DFT results

vacant O site in amorphous In–Ga–Zn oxide (In:Ga:Zn = 1:4:1), electron chemical potential at the CBM, ½O2 as the reservoir
functional: r²SCAN
remark: a learned potential made the glass; not checked against measurements
std. dev. over samples of the combined lowest formation energy and long-range migration barrier, charge +2: 0.29 eV

interstitial H in a-InGaZnO4 at a reduced density of 4.75 g/cm³, electron chemical potential at the CBM, ½H2 as the reservoir
functional: HISS
remark: a learned potential made the glass; the activation energy is too high, to judge by measurements
std. dev. over samples of the combined lowest formation energy and long-range migration barrier, charge +1: 0.10 eV

interstitial H in amorphous In-Ga-Zn oxide (In:Ga:Zn = 5:1:6), Fermi level at the conduction band minimum, against ½H2
functional: HISS
remark: a learned potential made the glass; the activation energy is too high, to judge by measurements
std. dev. over samples of the combined lowest formation energy and long-range migration barrier, charge +1: 0.13 eV

a-In-Ga-O (In:Ga = 1:2) containing an H_i defect, electron chemical potential at the CBM, ½H2 as the reservoir
functional: HSE06 (relaxed in HSE06)
remark: a learned potential made the glass; the activation energy is too high, to judge by measurements
std. dev. over samples of the combined lowest formation energy and long-range migration barrier, charge +1: 0.09 eV

oxygen vacancy (V_O) in amorphous indium gallium oxide with In:Ga = 1:1, electron chemical potential at the CBM, ½O2 as the reservoir
functional: HISS
remark: a learned potential made the glass; not checked against measurements
std. dev. over samples of the combined lowest formation energy and long-range migration barrier, charge +2: 0.28 eV

vacant O site in amorphous In–Ga–Zn oxide (In:Ga:Zn = 2:1:2), electron chemical potential at the CBM, ½O2 as the reservoir
functional: DD-PBE0
remark: a learned potential made the glass; not checked against measurements
std. dev. over samples of the combined lowest formation energy and long-range migration barrier, charge +2: 0.13 eV

a-In-Ga-Zn-O (In:Ga:Zn = 10:1:1) containing an H_i defect, electron chemical potential at the CBM, ½H2 as the reservoir
functional: r²SCAN
remark: a learned potential made the glass; the activation energy is too high, to judge by measurements
std. dev. over samples of the combined lowest formation energy and long-range migration barrier, charge +1: 0.11 eV

a-In-Ga-Zn-O (In:Ga:Zn = 2:3:1) containing an H_i defect, electron chemical potential at the CBM, ½H2 as the reservoir
functional: r²SCAN
remark: a learned potential made the glass; the activation energy is too high, to judge by measurements
std. dev. over samples of the combined lowest formation energy and long-range migration barrier, charge +1: 0.11 eV

interstitial H in amorphous In-Ga-Zn oxide (In:Ga:Zn = 1:1:4), Fermi level at the conduction band minimum, against ½H2
functional: DD-PBE0
remark: a learned potential made the glass; the activation energy is too high, to judge by measurements
std. dev. over samples of the combined lowest formation energy and long-range migration barrier, charge +1: 0.12 eV

a-In-Ga-Zn-O (In:Ga:Zn = 1:3:2) containing an H_i defect, electron chemical potential at the CBM, ½H2 as the reservoir
functional: r²SCAN
remark: a learned potential made the glass; the activation energy is too high, to judge by measurements
std. dev. over samples of the combined lowest formation energy and long-range migration barrier, charge +1: 0.06 eV

oxygen vacancy (V_O) in amorphous indium gallium oxide with In:Ga = 2:1, electron chemical potential at the CBM, ½O2 as the reservoir
functional: HSE06
remark: a learned potential made the glass; not checked against measurements
std. dev. over samples of the combined lowest formation energy and long-range migration barrier, charge +2: 0.34 eV

interstitial H in amorphous In-Zn oxide (In:Zn = 2:1), Fermi level at the conduction band minimum, against ½H2
functional: HSE06
remark: a learned potential made the glass; the activation energy is too high, to judge by measurements
std. dev. over samples of the combined lowest formation energy and long-range migration barrier, charge +1: 0.07 eV

an O vacancy in amorphous Ga-Zn oxide (Ga:Zn = 2:1), Fermi level at the conduction band minimum, against ½O2
functional: DD-PBE0
remark: a learned potential made the glass; not checked against measurements
std. dev. over samples of the combined lowest formation energy and long-range migration barrier, charge +2: 0.18 eV

vacant O site in amorphous In–Ga–Zn oxide (In:Ga:Zn = 3:2:1), electron chemical potential at the CBM, ½O2 as the reservoir
functional: DD-PBE0
remark: a learned potential made the glass; not checked against measurements
std. dev. over samples of the combined lowest formation energy and long-range migration barrier, charge +2: 0.20 eV